Computed values

We ran HSE06@PBE on a (112̄0) slab of ordered PbS₀.₅Te₀.₅ (P3m1, No. 156) (4.3 Å thick) and found that its valence band maximum below the vacuum level is 5.08 eV.
We ran HSE06@PBE on a (101̄0) slab of In₃AlGa₂N₆ (P31m, No. 157) (15.2 Å thick) and found that its valence band maximum below the vacuum level is 6.03 eV.
When neutral Al on the In site in In₂GaAl₂P₅ (Cm, No. 8) (30-atom cell, chemical potentials of the pure elements) is calculated with PBEsol, the E_f is -0.71 eV.
In the lab, undoped SiO2 (phase not stated) shows a band gap of 9.0 eV (300 K). When a neutral Si vacancy in α-cristobalite silicon dioxide (calculated in a cell of 24 atoms) is calculated with HSE06@PBE, the calculated widest gap in the density of states around EF is 3.734 eV, the calculated occupied-unoccupied gap is 2.124 eV, the total spin magnetic moment of the cell is 4 μB and the maximum local spin moment is 0.566 μB.